Formula	Symmetry	Functional	Free-carrier plasma frequency [eV]	rms electron group velocity at EF [×10⁵ m/s]	λ × ρ0 [×10⁻¹⁶ Ω m²]	ωp,min [eV]	Maximum plasma frequency [eV]	Resistivity–mean free path product along the best axis [×10⁻¹⁶ Ω m²]
orthorhombic yttrium nickel silicide Y₃Ni₂Si₃	Cmcm	r²SCAN	2.58	3.84	29.9	2.01	3.05	23.2
tetragonal intermetallic Ti₃RhZn₂	P4mm	r²SCAN	2.67	2.65	18.9	0.94	3.21	13.2
orthorhombic intermetallic Sr₃Mg₃Sn₈	Immm	r²SCAN	4.34	7.50	20.6	3.48	4.96	17.2
orthorhombic intermetallic Ni₂Rh₃Pt₃	Pmmm	r²SCAN	6.09	4.36	6.49	6.02	6.22	6.17
rhombohedral radium yttrium manganese oxide Ra₄YMn₃O₁₂	R-3m	r²SCAN+U	0.76	0.67	66.9	0.63	0.81	61.1
tetragonal intermetallic ZrPd₆Au₂	P4₂/mnm	r²SCAN	4.39	5.73	15.7	3.43	4.80	13.7
tetragonal zirconium vanadium silver nitride Zr₂VAgN	P4/mmm	r²SCAN	2.99	3.24	19.1	2.51	3.21	17.6
orthorhombic intermetallic ScCuGa₂	Pnma	r²SCAN	2.57	3.18	27.4	2.34	2.87	21.9